compound	case	method	remark	log10 of the ZPE-corrected reverse rate constant in s⁻¹ at 125 °C	log10 of the ZPE-corrected reverse rate constant in s⁻¹ at 400 °C
a Si dangling bond (backed by two Si and one Ge) near the interface of HfO2/SiO2 on Si0.75Ge0.25(001) strained to Si	0.4 Å into the Si0.75Ge0.25 from interface 1, the upper (001) face of Si0.75Ge0.25 against SiO2, total charge 0, reaction: Si-H + H2O → Si-OH + H2	HSE06 + transition-state theory with a kT/h prefactor	one path at one site in one model; the products have a lower arrangement; not checked against measurements	-5.0	2.6
In DB (neighbors: 2 P, 1 O) near the Al2O3/InP(001) interface (In-terminated InP)	0.4 Å into the InP from interface 2, the lower cation-terminated (001) face of InP against Al2O3, total charge 0, reaction: In• + HCl → In-Cl + H	HISS + transition-state theory with a kT/h prefactor	one path at one site in one model; the dangling bond's spin starts on another atom; the released atom ends up bonded, not free; may include a change elsewhere in the stack; not checked against measurements	-7.2	1.3
intact Si-O bond near the HfO2/SiO2/Si(110) interface	1.0 Å into the amorphous SiO2 from interface 1, the upper (110) face of Si against SiO2, total charge 0, reaction: among the atoms of Si-O + H2, a step that breaks H-H and forms O-H and Si-H	HISS + transition-state theory with a kT/h prefactor	one path at one site in one model; a more direct path may be much lower; may include a change elsewhere in the stack; not checked against measurements	6.1	9.1
near-interface O vacancy in the nitrided SiO2/4H-SiC system on the polar (0001) and (000-1) faces	0.6 Å into the amorphous SiO2 from interface 2, the C face, (000-1), of 4H-SiC against nitrided SiO2, total charge +1, reaction: among the atoms of Si-H-C, a step that breaks C-H and forms C-Si and O-H	r²SCAN + transition-state theory with a kT/h prefactor	one path at one site in one model; a more direct path may be much lower; the products have a lower arrangement; not checked against measurements	-9.1	0.1
V_O near the SiO2/Si0.75Ge0.25(001) interface, Si0.75Ge0.25 strained to Si	5.7 Å into the amorphous SiO2 from interface 1, total charge 0, reaction: Si-Si + a free H atom → Si• + H-Si, or a bridge of H	LC-ωPBE + transition-state theory with a kT/h prefactor	one path at one site in one model; may include a change elsewhere in the stack; not checked against measurements	-13.2	-2.3
Si dangling bond bonded to two O atoms and one Si atom near the interface between SiO2 and Si(110)	1.4 Å into the amorphous SiO2 from interface 1, total charge 0, reaction: Si-H + NH3 → Si-NH2 + H2	HSE06 + transition-state theory with a kT/h prefactor	one path at one site in one model; an end point may not be fully relaxed; more than one step, with one saddle converged; not checked against measurements	-13.4	-2.4
regular Si-Si bond near the SiO2/relaxed Si0.25Ge0.75(001) interface	0.7 Å into the Si0.25Ge0.75 from interface 2, total charge 0, reaction: Si-Si + NH3 → Si-NH2 + H-Si	RPBE + transition-state theory with a kT/h prefactor	one path at one site in one model; an end point may not be fully relaxed; not checked against measurements	-11.5	-1.3
oxygen vacancy (V_O) in the vicinity of the Al2SiO5/GaN(0001) interface	2.4 Å into the amorphous Al2SiO5 from interface 1, the Ga face, (0001), of GaN against Al2SiO5, total charge +1, reaction: among the atoms of Si-H-Si, a step that breaks O-Al, O-Si, O-Al and Si-H and forms O-H, Al-O and Si-Si	HSE06 + transition-state theory with a kT/h prefactor	one path at one site in one model; a more direct path may be much lower; the products have a lower arrangement; not checked against measurements	-9.7	-0.2
O vacancy near the interface between amorphous SiO2 and monolayer MoS2, SiO2 on top	8.0 Å into the amorphous SiO2 from interface 1, total charge 0, reaction: Si-Si + a free H atom → Si• + H-Si, or a bridge of H	r²SCAN+rVV10 + transition-state theory with a kT/h prefactor	one path at one site in one model; may include a change elsewhere in the stack; not checked against measurements	-5.4	2.3
interfacial O vacancy in the GeO2/Ge(001) model 2	1.5 Å into the Ge from interface 1, total charge +1, reaction: Ge-H-Ge → Ge-Ge + H on a nearby anion	HSE06 + transition-state theory with a kT/h prefactor	one path at one site in one model; the products have a lower arrangement; not checked against measurements	-4.2	3.0